When In3NP2 (Pm, no. 6) (biaxially strained by -2.4% in the (001) plane) is calculated with r2SCAN, the out-of-plane strain ε⊥ for the (001) orientation is 1.456 %.
We ran r2SCAN on Co3Ru3TaW (P4mm, no. 99) (biaxially strained by +0.75% in the (001) plane) and found that its out-of-plane strain ε⊥ for the (001) orientation is -0.820 %.
When tetragonal Si2W (I4/mmm, no. 139) (biaxially strained by -1.2% in the (001) plane) is calculated with PBEsol, the out-of-plane strain ε⊥ for the (001) orientation is 0.461 %.
When Al2As3Ga2P (P-4m2, no. 115) (biaxially strained by -0.5% in the (001) plane) is calculated with r2SCAN, the out-of-plane strain ε⊥ for the (001) orientation is 0.442 %.
We ran r2SCAN on MoSi2-type CuHf2 (I4/mmm, no. 139) (biaxially strained by -1.6% in the (001) plane) and found that its out-of-plane strain ε⊥ for the (001) orientation is 1.795 %.
When Sr4V3O10 (I4/mmm) (-1% biaxial strain in the (001) plane) is calculated with PBE, the out-of-plane strain ε⊥ for the (001) orientation is 0.880 %.
We ran PBE on HfO2 (P4_2/nmc, no. 137) (biaxially strained by +0.75% in the (001) plane) and found that its out-of-plane strain ε⊥ for the (001) orientation is -0.279 %.
We ran PBEsol on Co2Ge2Sm (I4/mmm, no. 139) (biaxially strained by -1.6% in the (001) plane) and found that its out-of-plane strain ε⊥ for the (001) orientation is 1.710 %.
We ran PBEsol on Co4Hf5Ni (P4/mmm, no. 123) (biaxially strained by +1% in the (001) plane) and found that its out-of-plane strain ε⊥ for the (001) orientation is -0.944 %.
When CoIn3 (P42/mnm) (-1.5% biaxial strain in the (001) plane) is calculated with PBEsol, the out-of-plane strain ε⊥ for the (001) orientation is 1.518 %.
We ran PBEsol on GaO8P2Sc (P-4, no. 81) (biaxially strained by -2% in the (001) plane) and found that its out-of-plane strain ε⊥ for the (001) orientation is 1.252 %.
We ran PBE on As2Ga4PSb (P-42m, no. 111) (biaxially strained by +2% in the (001) plane) and found that its out-of-plane strain ε⊥ for the (001) orientation is -1.700 %.
When CoFeO2 (P4/mmm, no. 123) (biaxially strained by -0.75% in the (001) plane) is calculated with PBEsol (remark: not the ground state), the out-of-plane strain ε⊥ for the (001) orientation is 0.829 %.
We ran r2SCAN on cristobalite-type BPO4 (I-4) (+1.5% biaxial strain in the (001) plane) and found that its out-of-plane strain ε⊥ for the (001) orientation is -0.836 %.
When monoclinic Ag3O4V (biaxially strained by -2.25% in the (001) plane) is calculated with r2SCAN, the out-of-plane strain ε⊥ for the (001) orientation is 2.590 %.
We ran PBEsol on ordered Mg0.5Zn0.5Te (P-4m2, no. 115) (biaxially strained by +2% in the (001) plane) and found that its out-of-plane strain ε⊥ for the (001) orientation is -2.440 %.